La2PtPd2 in Immm, (001) surface, 12.1 Å film by r2SCAN+SOC => workfunction 2.27 eV
CoNi<sub>2</sub>Cu in I4/mmm, (100) face, 5.2 Å thick film by PBEsol => net magnetization 0.78 Bohr magnetons per atom
TlCdSbCl<sub>6</sub> in P312, (11-20) face, 10.2 Å thick film by SCAN (remark: doubtful: it includes the strain energy of another functional's geometry) => surface energy σ 0.15 J m-2
W2MoGe2Si4 in I4mm by HSE06 => D(E) averaged from about 0.4 eV below to about 0.4 eV above E<sub>F</sub> 0.085 states/eV per atom
In5Ga3Te8 in I4/mmm, neutral In vacancy (site 2 of 2), 32-atom cell, from the pure elements by r2SCAN+SOC (remark: doubtful: it includes the strain energy of another functional's geometry) => E<sub>form</sub> 0.62 eV
In<sub>2</sub>Ga<sub>5</sub>AlP<sub>8</sub> in P3m1, neutral Ga-site vacancy (site 4 of 5), 48 atoms per supercell by r2SCAN (remark: doubtful) => total spin magnetic moment of the cell 1 μB
TiAuZn<sub>2</sub> in F-43m, (110) face, 4.4 Å thick film by HSE06 => calculated energy gap 0.00 eV
Ca<sub>2</sub>Pd<sub>2</sub>Bi, (100)-cut slab, ~8 Å thick, indexed on the ordered crystal's axes, outermost Ca replaced by Sr by rev-vdW-DF2 (remark: doubtful) => D(E) averaged from about 0.2 eV below to about 0.2 eV above E<sub>F</sub> 0.436 states/eV per atom
Sr2NbO4 in I4/mmm, neutral Nb vacancy, 35-atom cell, from the pure elements by PBEsol => E<sub>form</sub> 1.19 eV
ScPb<sub>2</sub>BiO<sub>6</sub> in P2<sub>1</sub>/c, (010) face, 8.8 Å thick film by HISS+SOC => calculated energy gap 2.92 eV
MnCo<sub>4</sub>Ga<sub>3</sub> in R-3m, substitutional Fe impurity at the Co site (8-fold site), 1 out of 16 by PBEsol (remark: doubtful: the average over energy may be far from the value at the Fermi level itself, and can even change the other way) => D(E) averaged from about 0.4 eV below to about 0.4 eV above E<sub>F</sub> 0.642 states/eV per atom, spin polarisation in the vicinity of the Fermi level 33.31 %
hexagonal zinc thioindate in P-3m1, substitutional As impurity at the S site (site 1 of 4), 1 out of 24 by LDA (remark: doubtful: the cells may differ in a second way, such as a distortion that only some of them made, so their differences needn't come from the stated change) => total spin magnetic moment of the cell 0.404 μB, largest local spin magnetic moment μ<sub>spin</sub> 0.091 μB
MgCdZnTe<sub>3</sub> in Imm2, (010) face, 8.9 Å thick film by HSEsol+SOC (remark: doubtful: it includes the strain energy of another functional's geometry) => surface energy σ 0.32 J m-2
ScBiSe<sub>3</sub> in P2<sub>1</sub>/m by HSE06 => separation of the closest pair of atoms 2.688 Å
Ga<sub>4</sub>AlAsSb<sub>4</sub> in Imm2, neutral Ga-site vacancy (site 1 of 4), 30 atoms per supercell by r2SCAN+rVV10 => calculated maximum bandgap in the neighbourhood of the Fermi energy 0.515 eV, calculated HOMO-LUMO gap 0.000 eV
BiInSe<sub>3</sub> in Pnma, (100) face, 9.8 Å thick film by GAM => ionisation energy 5.89 eV
YTaN2 in P63/mmc, (11-20) surface, 6.3 Å film by r2SCAN+SOC => workfunction 3.17 eV
LiBaGaP<sub>2</sub> in C2/m by PET-OMat-S (machine-learned potential) => Voigt–Reuss–Hill shear modulus 29.01 GPa, Young's modulus (Voigt–Reuss–Hill average) 71.34 GPa, isotropic Poisson ratio (VRH) 0.230, polycrystalline longitudinal sound velocity 4.513 km s⁻¹, transverse elastic wave velocity in the polycrystal 2.673 km s⁻¹, Debye temperature from elastic constants 311.9 K
WO<sub>3</sub> (tungstia) in P2<sub>1</sub>2<sub>1</sub>2<sub>1</sub>, substitutional F impurity at the O site (site 3 of 3), 1 out of 24 by MS0 => calculated maximum bandgap in the neighbourhood of the Fermi energy 1.300 eV, calculated HOMO-LUMO gap 0.000 eV [expt.: undoped WO3 (P21/c): band gap 2.6 eV]
SnFBr in P21/m, Cl substituting for F, 1 in 12 by r2SCAN (remark: doubtful: it includes the strain energy of another functional's geometry) => substitutional energy 2.24 eV
AuCuIn4 in P4/mmm, (101) surface, 11.1 Å film by r2SCAN => calculated energy gap 0.00 eV
TaSi<sub>2</sub> (tantalum disilicide) in P3<sub>2</sub>12, substitutional Co impurity at the Ta site, 1 out of 9 by PBEsol => D(E) averaged from about 0.4 eV below to about 0.4 eV above E<sub>F</sub> 0.327 states/eV per atom
CoSb<sub>2</sub>O<sub>6</sub> (cobalt(II) antimonate) in P-31m, (10-11) face, 9.4 Å thick film by r2SCAN (remark: not the ground state) => mean nearest-neighbor separation 1.969 Å, slab thickness between the outermost nuclei 8.765 Å, separation of the closest pair of atoms 1.903 Å
Sr<sub>4</sub>Cu<sub>2</sub>Al<sub>3</sub> in C2/m, (110) face, 11.7 Å thick film by HSE06 => calculated energy gap 0.00 eV